Ce2Ta2O7Cl2 (#12) by r²SCAN+U -> electrons per atom (filled shells, O 2p) 4.8, band centre from the valence band top (filled shells, O 2p) -4.58 eV, electrons per atom (filled shells, Cl 3p) 5.4, band centre from the valence band top (filled shells, Cl 3p) -3.81 eV
C6H2Cl2INO2 (#62) by r²SCAN+rVV10 -> computed band gap 2.38 eV
C15H13N3O5 (#2) by r²SCAN+rVV10 -> computed least direct gap 1.67 eV
LaSeF (#194) by r²SCAN + spin-orbit coupling -> valence spin splitting 0.00 meV, valence spin splitting coefficient α 0.00 eV Å, conduction spin splitting 0.00 meV, conduction spin splitting coefficient α 0.00 eV Å
C20H17GeN (#2) by r²SCAN+rVV10 -> distance to the next valence band 0.01 eV
PtCu2 (#12) by r2SCAN -> absorption of a small sphere in water (400 to 700 nm) 17 μm²/μm³, absorption of a small sphere in water (700 to 1350 nm) 4.8 μm²/μm³
VFe2Ni9 (P4/mmm) by r2SCAN -> log moment slope with log volume 0.52, hydrostatic bulk modulus 221 GPa
K2LiAlCl6 (Fm-3m) by r2SCAN -> nearest neighbours (Al–Cl) 2.33 Å, nearest neighbours (Li–Cl) 2.55 Å, nearest neighbours (K–Cl) 3.45 Å